Calculated properties

Within HSE06, Pb₅Cu₂Se₆ [P4mm] is found to have a birefringence at 248 nm from the HSE06 band structure of 0.472 and a HSE06 refractive index at 248 nm of 1.60.